Computed values

compound; symmetry; method; volume per atom [A^3/atom]
rhombohedral Pd5Pt3; No. 166; OFR2; 15
rhombohedral Zr3N2; No. 166; hybrid DFT (HSE06); 14